Compound, Space group, Theory, Result
C6H5Cl2NaO4S, P21/c, r2SCAN+rVV10, DOS effective mass m*_DOS (holes) 9.0 m0; VB effective density of states at 300 K 6.8e+20 cm^-3; E(VB) − E(VB−1) 0.00 eV
Tm2(C2O4)3·6H2O, P-1, r2SCAN+rVV10, DOS effective mass m*_DOS (holes) 12 m0; VB effective density of states at 300 K 1e+21 cm^-3; E(VB) − E(VB−1) 0.07 eV
Li2Nb4O11, C2/m, r2SCAN+rVV10, DOS effective mass m*_DOS (holes) 8.3 m0; VB effective density of states at 300 K 6e+20 cm^-3; E(VB) − E(VB−1) 0.02 eV
(NH4)2Cd3(SO4)3(OH)2·2H2O, Cmc21, r2SCAN+rVV10, DOS effective mass m*_DOS (holes) 12 m0; VB effective density of states at 300 K 1e+21 cm^-3; E(VB) − E(VB−1) 0.00 eV
C2H4N3O4PZn, Pca21, r2SCAN+rVV10, DOS effective mass m*_DOS (holes) 8.5 m0; VB effective density of states at 300 K 6.2e+20 cm^-3; E(VB) − E(VB−1) 0.00 eV
Tl2(HF2)F, Immm, r2SCAN+rVV10, DOS effective mass m*_DOS (holes) 4.1 m0; VB effective density of states at 300 K 2.1e+20 cm^-3; E(VB) − E(VB−1) 0.77 eV
C7H3NO4Pb, P21/c, r2SCAN+rVV10, DOS effective mass m*_DOS (holes) 5.6 m0; VB effective density of states at 300 K 3.4e+20 cm^-3; E(VB) − E(VB−1) 0.00 eV
claudetite II (As2O3), -, r2SCAN+rVV10, DOS effective mass m*_DOS (holes) 1.7 m0; VB effective density of states at 300 K 5.7e+19 cm^-3; E(VB) − E(VB−1) 0.26 eV
C3H3AgN2O3S, P21/c, r2SCAN+rVV10, DOS effective mass m*_DOS (holes) 15 m0; VB effective density of states at 300 K 1.4e+21 cm^-3; E(VB) − E(VB−1) 0.00 eV
C17H17NO4Zn, C2, r2SCAN+rVV10, DOS effective mass m*_DOS (holes) 3.5 m0; VB effective density of states at 300 K 1.6e+20 cm^-3; E(VB) − E(VB−1) 0.26 eV
BiCl6Tb, C2, r2SCAN+rVV10, DOS effective mass m*_DOS (holes) 6.2 m0; VB effective density of states at 300 K 3.9e+20 cm^-3; E(VB) − E(VB−1) 0.43 eV
Cl4CuSc, C2/c, r2SCAN+rVV10, DOS effective mass m*_DOS (holes) 6.3 m0; VB effective density of states at 300 K 4e+20 cm^-3; E(VB) − E(VB−1) 0.00 eV
Bi2F12Zn, P-1, r2SCAN+rVV10, DOS effective mass m*_DOS (holes) 20 m0; VB effective density of states at 300 K 2.2e+21 cm^-3; E(VB) − E(VB−1) 0.00 eV
BaCl8In2Zr, P2/m, r2SCAN+rVV10, DOS effective mass m*_DOS (holes) 1.3 m0; VB effective density of states at 300 K 3.5e+19 cm^-3; E(VB) − E(VB−1) 0.37 eV
CoO2, C2/m, r2SCAN+U+rVV10, DOS effective mass m*_DOS (holes) 4.1 m0; VB effective density of states at 300 K 2.1e+20 cm^-3; energy offset ΔE to the next same-spin valence band 0.14 eV
PaSe4Tb, C2/m, r2SCAN+rVV10, DOS effective mass m*_DOS (holes) 0.75 m0; VB effective density of states at 300 K 1.6e+19 cm^-3; E(VB) − E(VB−1) 0.70 eV